DFT results

r2SCAN meta-GGA gives In28Ga3AsO48 (space group P-1) a ρ of 6.93 g/cc, a ΔE vs. competing phases of 33 meV per atom and an E_coh per atom of 4.51 eV atom⁻¹.